Computed values

compound; case; method; remark; gallium-71 quadrupolar coupling C_Q [MHz]; electric field gradient asymmetry parameter
InGaZnO4 in the amorphous state; "Ga atom (neighbours O at 1.91, 1.95, 2.06 and 2.06 Å; H at 1.57 Å; nearest metal Ga at 2.94 Å; 1.57 Å from the defect) at an O vacancy holding one H (charge +1; as H on metal; the missing O was bonded to 2 Ga and 1 Zn; nearest metals Ga at 1.9 Å, Zn at 2.4 Å, Ga at 2.9 Å, Ga at 3.0 Å and In at 3.5 Å)"; HSE06 on r²SCAN geometries; "such values missed their lab check; a learned potential made the glass"; -22.1; 0.66